Computed values

[r²SCAN] ScBN2 (P3m1): hole mass (harmonic mean over directions) = 1.191 m_e
[GGA-PBEsol] TaNb2P3 (Fdd2), +0.75% biaxial strain in the (001) plane: energy relative to the unstrained cell = 1.817 meV/atom, mean in-plane stress, positive in tension = 2.848 GPa